DFT results

According to HSE12, hexagonal AlB2 (P6/mmm) (+1% uniaxial strain parallel to [1-100]) has a mean atomic volume of 8 Å³ per atom.